DFT results

We ran PBEsol at r²SCAN's lattice on F_i–F_i in 4H-silicon carbide (4H structure, charge state 0, defect point group C1) and found that its fluorine–carbon bond distance in the defect center is 1.564 Å and its ⟨d(F–Si)⟩ over 2 Si neighbours of the defect F closest to Si is 1.857 Å.